Computed values

| Crystal | Symmetry | System | Method | Remark | Result |
|---|---|---|---|---|---|
| a single Mg adatom on bare tetragonal W2N(001), of the β-Mo2N type | - | - | r²SCAN+rVV10 | this method missed its lab check on metal adatoms; the program warned about an electronic state; the slab's magnetism may be an artefact; the surface is metastable, as it has a lower form | E_b of the adatom relative to the free atom (negative = bound) -2.210 eV |
| amorphous Si₃N₄ with 4.3×10¹⁴ cm⁻² NH₂ and 4.3×10¹⁴ cm⁻² NH | - | reaction [C11H19O2]* + Ru(tmm)(CO)3 → [C11H19O2]Ru(tmm)(CO)2* + CO (Ru(tmm)(CO)3 = tricarbonyl(trimethylenemethane)ruthenium) at a full inhibitor layer of 2,2,6,6-tetramethyl-3,5-heptanedione (enol) (bound by Hthd + NH2* → C11H19O2* + NH3; 1.7 per nm²), less one molecule per cell,, A = 1.16 nm², P = 10 Pa | transition-state theory on r²SCAN+rVV10 | not checked against measurements; an unconfirmed saddle; its edge-sharing tetrahedra may be unusually reactive; one patch of a glass that a learned potential made; the reference layer relaxed to a lower form; the slab has a lower form; with estimated vibrations | lg(r_net / s⁻¹) per site, competing pathways excluded, T = 150 °C -19.0; lg(r_net / s⁻¹) per site, competing pathways excluded, T = 250 °C -15.4; lg(r_net / s⁻¹) per site, competing pathways excluded, T = 350 °C -12.9 |
| amorphous In-Ga-Zn oxide (In:Ga:Zn = 1:2:1) | - | H atom (neighbours Zn at 1.94 Å (which has 4 O); nearest O at 2.18 and 2.59 Å) with the most spin in its sphere at interstitial H (charge 0; as H on metal; nearest metals Zn at 1.9 Å, Ga at 2.7 Å, Ga at 3.0 Å, Ga at 3.2 Å and Zn at 3.4 Å) | HSE06 on r²SCAN geometries | a learned potential made the glass; the structure isn't a minimum in HSE06; this form is never the stable one in HSE06 | isotropic part of the ¹H hyperfine tensor 1192 MHz; ¹H HFCC (smallest-magnitude principal component) 1190 MHz; intermediate-magnitude principal value of the ¹H hyperfine tensor 1193 MHz; ¹H hyperfine coupling tensor principal component (largest in magnitude) 1194 MHz |
| ZrO₂:Be (Pca2₁, 3.12% cation-site substitution, 1.56% of O sites vacant for charge balance) | - | (001) film, 0% biaxial strain, Zr₃₁BeO₆₃ SQS cell, single domain, axis 1 = long axis, axis 3 ∥ P (fluorite reference) | r²SCAN+rVV10 | not checked against measurements | elastic constant C44 80 GPa; elastic constant C55 72 GPa; elastic constant C66 113 GPa |
| fluorinated m-ZrO₂(001) with 7.5 bridging F/nm² | - | surface O atom (bonded to 2 Zr; 0.2 Å below the surface's top heavy atom; one of 4 alike) | r²SCAN+rVV10 | - | shortest O–Zr bond length 1.93 angstrom; largest bonded O–Zr distance 1.97 angstrom |
| the reaction Ni(tmeda)Cl* + AlH3Cl* → NiH(tmeda)Cl* + AlH2Cl* on Al/Ni-terminated NiAl(110) | - | tmeda: tetramethylethylenediamine | optB88-vdW//rev-vdW-DF2 | the same calculation in rev-vdW-DF2 missed its lab check; the path may rise further; only an estimate, as no saddle converged; further bonds break past the saddle | ΔE‡ from the separately adsorbed reactants 2.37 eV |
| amorphous SiO₂ with one OH group per six Si atoms (Si₃₆O₇₅H₆ model) | - | reaction Si-OH + HCl → Si-Cl + H2O of one molecule with one Si-OH bond, for a single site chosen for its low-energy transition state, bond length 1.62 Å, the Si under attack bound to 4 O and the departing O to 1 H and 1 Si at 118° to that bond | PBE0-D3(BJ) on r²SCAN+rVV10 geometries | the glass is a bond-switching model | calculated HOMO–LUMO gap at Γ of the initial molecule-free cell 8.32 eV; calculated HOMO–LUMO gap of the reactant-complex cell at Γ 7.57 eV; calculated zone-centre energy gap of the cell at the product geometry 8.26 eV |
| wurtzite gallium nitride | P6₃mc | Ruᵢ defect, charge state +2 | r2SCAN meta-GGA | - | N Bader charge averaged over 5 atoms located 2.2 Å from the center of the defect -1.57 e; Bader atomic charge at a single N site (distance to defect centre: 2.3 Å) -1.55 e; Ga Bader charge averaged over 3 atoms located 2.3 Å from the center of the defect 1.56 e; Ga Bader charge averaged over 3 atoms located 2.7 Å from the center of the defect 1.61 e; Ga Bader charge averaged over 3 atoms located 3.8 Å from the center of the defect 1.62 e |
| gaseous In(OEt) | - | - | PBE0-D3(BJ) | - | permanent dipole moment 1.44 D; HOMO level -6.66 eV; calculated HOMO-LUMO energy gap 5.33 eV; zero-point vibrational energy 180.3 kJ mol⁻¹; entropy at 298 K and standard pressure 329 J/(mol K); harmonic frequency of the mode with the highest IR intensity 1179 cm-1 |
| N_O in amorphous In-Ga oxide (In:Ga = 2:1) | - | at an O position whose bonds measured 1.85 and 1.87 Å to Ga and 2.30 Å to In before the defect was introduced | HSE06 (relaxed in HSE06) | a learned potential made the glass; not checked against measurements, and a related check on crystals missed; the RPA puts such levels lower in energy; one site in one model; may include the glass's own relaxation; the glass itself moved as HSE06 relaxed it | (+1/−1) transition level below the conduction band 0.49 eV |
| gas-phase reaction Si(iBu)F3 → SiF3 + iBu | - | - | PBE0-D3(BJ) | - | BDE_298 395.8 kJ mol⁻¹; entropy change of the reaction at 298 K and 1 bar 187 J/(mol K) |
| CH₃CO* → CH₃C* + O* on Co(0001) | - | - | r²SCAN+rVV10//rev-vdW-DF2 | the same calculation in rev-vdW-DF2 missed its lab check | barrier height from the adsorbed reactant to the transition state 0.64 eV |
| cobalt monosilicide | P2₁3 | freestanding 0.66-nm-thick (100)-oriented thin film, 12 at. layers, each face Co/Si-term. and cut 0.87 Å above next Co/Si layer, ordered F(ads) on top face, 5.2 at./nm², T = 300 K, I ∥ lower-conductance in-plane <100> | PBEsol on rescaled r²SCAN geometries | not checked against measurements; functionals differ widely on its moments | ballistic conductance per unit width at E − E_F = -0.2 eV 1.55 G₀/nm; ballistic conductance per unit width at E − E_F = -0.1 eV 1.72 G₀/nm; ballistic conductance per unit width at E − E_F = +0.1 eV 3.24 G₀/nm; ballistic conductance per unit width at E − E_F = +0.2 eV 3.09 G₀/nm |
| O2 adsorbed on Rh(111) precovered with 3.0 CH2CHCH2 per nm² | - | 1.01 nm² cell | optB88-vdW//rev-vdW-DF2 | the same calculation in rev-vdW-DF2 missed its lab check on clean surfaces | adsorption energy E_ads (negative = bound) -1.91 eV |
| excess Sb atom in non-crystalline Zr₆₁Ni₃₉ | - | relaxed from the largest voids, site-averaged | r2SCAN meta-GGA | a learned potential made the glass | Bader effective charge of Sb at the easiest hop's saddle, positive for electron loss -1.32 e; QTAIM atomic volume of Sb at the saddle point of the hop with the smallest migration barrier 27.9 Å³; magnetic moment of Sb at the easiest hop's saddle 0.0 Bohr magnetons; distance from Sb to its nearest atom at the easiest hop's saddle 2.58 angstrom |
| gaseous CrOF2 | - | name: difluorooxochromium | B2GP-PLYP-D3(BJ)//ωB97X-D3(BJ) | not checked against measurements; spin-contaminated | vertical ionisation energy (VIE) 12.14 eV; adiabatic ionization energy (AIE) 10.31 eV; vertical first electron affinity 2.01 eV; EA (adiabatic) 2.59 eV |